Computed values

formula & space group & method & calculated band gap E$_g$ of the nonmetallic spin channel [eV] \\
\hline
Sr2TiIrO6 & C2/m & r2SCAN & 1.82 \\
Am$_2$Br$_5$ & P2$_1$/m & r2SCAN+rVV10 & 4.18 \\
CuMnAm$_2$O$_6$ & P2$_1$/c & r2SCAN+U & 3.35 \\
Sr2FeRhO6 & Fm-3m & r2SCAN+U & 2.27 \\
Eu$_3$B$_8$O$_{16}$ & P-1 & r2SCAN & 6.03 \\
Ta$_3$O$_8$ & Pmma & r2SCAN & 3.36 \\
La$_6$PaO$_{12}$ & R-3 & r2SCAN & 3.92 \\
Na$_2$CrNpO$_6$ & P2$_1$/c & r2SCAN & 2.20 \\
Ba$_2$ScSnO$_6$ & Fm-3m & r2SCAN & 5.34 \\
NaAg$_3$VSe$_4$ & P-43m & r2SCAN+rVV10 & 1.61 \\
Ca$_3$UPu$_2$N$_6$ & C2/m & r2SCAN & 2.15 \\
PaOICl & R3m & r2SCAN+rVV10 & 2.00 \\
SrLaTi$_2$O$_6$ & I-42m & r2SCAN+U & 3.86 \\
V$_2$P$_5$O$_{16}$ & P2/c & r2SCAN+U & 4.13 \\
KNp$_2$I$_6$ & P-31m & r2SCAN+rVV10 & 4.36 \\
Ba4MgSn3O12 & Im-3m & r2SCAN & 3.39 \\
Ba$_2$NpVS$_6$ & C2/m & r2SCAN & 1.70 \\
AlCrGeO$_6$ & P4$_2$nm & r2SCAN+U & 1.89 \\
Cr$_5$Se$_6$ & P-31c & r2SCAN & 1.80 \\
EuUO4 & R-3m & r2SCAN & 3.14 \\
Ba$_2$AmOsO$_6$ & Fm-3m & r2SCAN & 2.68 \\
SrIrCl6 & C2/c & r2SCAN+rVV10 & 2.36 \\
RbReCl$_6$ & R-3 & r2SCAN+rVV10 & 2.27 \\
Ti4PtBi2 & I4/mcm & r2SCAN & 0.28 \\
TiVPtZn & F-43m & r2SCAN & 0.93 \\
Li$_3$PuBr$_8$ & C2/m & r2SCAN+rVV10 & 2.15 \\
Rb$_3$Pa$_2$O$_5$F$_2$ & I4/mmm & r2SCAN & 4.06 \\
Tl3U3TiS8 & R-3m & r2SCAN+rVV10 & 2.37 \\
Ca$_2$ZnRhO$_5$ & Cmc2$_1$ & r2SCAN & 1.77 \\
MnSbSe$_3$ & Pnma & r2SCAN+rVV10 & 1.49 \\
Co$_3$O$_5$F & Pmn2$_1$ & r2SCAN+U & 1.50 \\
Sr2MnO3Br & P4/nmm & r2SCAN+U+rVV10 & 3.67 \\